Simulation summary

crystal  symmetry  case  functional  remark  result
quartz (silica)  No. 154  N_O-B_Si, charge 0, spin 1, about C1 symmetry, nucleus: B with 3 O at 1.42 to 1.43 Å and 1 N at 1.63 Å, part of the defect, 1.63 Å from the atom with the most spin  PBEsol on HSE06 geometries  the ground state is unsure; HSE06, which gave the structure, may spread the hole too far  isotropic ¹¹B hyperfine coupling a -10.6 MHz; axial ¹¹B hyperfine coupling b (A∥ = a + 2b) 2.30 MHz; quadrupole coupling eQVzz/h of ¹¹B 1.11 MHz; net spin on the atom (in its Voronoi cell) -0.013 electrons
BN  F-43m  vacancy of B next to a vacancy of N, charge +1, spin 1/2, about Cs symmetry, nucleus: B with 4 N at 1.52 to 1.59 Å, 1.52 Å from the atom with the most spin  HSE06 hybrid DFT  in a test radical the isotropic part was over 25% off the all-electron value  isotropic ¹¹B hyperfine coupling a -18.4 MHz; axial ¹¹B hyperfine coupling b (A∥ = a + 2b) 2.58 MHz
4H-silicon carbide  -  N_C-B_C, 4H polytype, charge +1, spin 1/2, on the hexagonal site of C and the quasi-cubic site of C, about C1 symmetry, nucleus: B with 4 Si at 1.92 to 2.00 Å, part of the defect and with the most spin  r2SCAN on HSE06 geometries  in a test radical the isotropic part was over 25% off the all-electron value  isotropic ¹¹B hyperfine coupling a 29.3 MHz; axial ¹¹B hyperfine coupling b (A∥ = a + 2b) 21.2 MHz
beta-silicon nitride  -  C_Si-B_Si, charge 0, spin 1/2, about C1 symmetry, nucleus: B with 4 N at 1.56 to 1.80 Å, part of the defect, 4.08 Å from the atom with the most spin  r2SCAN on HSE06 geometries  in a test radical the isotropic part was over 25% off the all-electron value  isotropic ¹¹B hyperfine coupling a -0.03 MHz; axial ¹¹B hyperfine coupling b (A∥ = a + 2b) 0.29 MHz